Calculated properties

Crystal & Space group & Method & Remark & Result \\
\hline
CoCl2·4H2O & P21/c & r2SCAN+U+rVV10 & - & mean Bader basin volume (Co) 9.7 Å³; mean Bader basin volume (O) 15.7 Å³; mean Bader basin volume (H) 1.9 Å³; mean Bader basin volume (Cl) 28.9 Å³ \\
Na5PS4F2 & Amm2 & r²SCAN & - & nearest neighbours (P–S) 2.05 Å; nearest neighbours (Na–F) 2.21 Å \\
orthorhombic Pd2 Pt5 Sb1 & Pbam & r²SCAN & - & energy of formation -0.15 eV/atom \\
monoclinic Cl1 Po1 Rh1 & C2/m & r2SCAN+rVV10 & - & electron mass (along b) 0.33 m_e; electron mass (at 15° from the normal to the ab plane) 0.49 m_e; electron mass (at 15° from a) 0.71 m_e \\
hexagonal ordered TaSe$_{0.5}$S$_{1.5}$ & P-6m2 & r2SCAN+rVV10 & - & energy of formation -1.13 eV/atom \\
rhombohedral O12 Pu3 Rb2 Ti1 & R-3m & r²SCAN & - & net moment 0.00 μB/atom \\
rhombohedral Se8 Sn1 Zr4 & R-3m & r2SCAN+rVV10 & - & colour CIELAB (L*) 69; colour CIELAB (a*) -5; colour CIELAB (b*) 8; colour CIELAB (C*) 9 \\
cubic Cd1 F6 Pu1 & Fm-3m & r²SCAN & - & nearest neighbours (Pu–F) 2.15 Å; nearest neighbours (Cd–F) 2.22 Å \\
Rb2LaPrO4 & P2/m & r²SCAN & 4f levels left out & energy above hull 0.0 meV/atom; density 5.47 g/cm³ \\
tetragonal MnCmO$_4$ & I4$_1$/amd & r2SCAN+U & - & volume 13.9 Å³/atom \\
hexagonal Au3 La1 Pd2 & P6/mmm & r²SCAN & - & reflectance (450 nm) 59 %; reflectance (550 nm) 58 %; reflectance (633 nm) 56 %; reflectance (650 nm) 56 % \\
orthorhombic As2 Co1 Ni3 & Ibam & r²SCAN & - & mean Bader basin volume (Co) 10.0 Å³; mean Bader basin volume (Ni) 11.0 Å³; mean Bader basin volume (As) 15.3 Å³ \\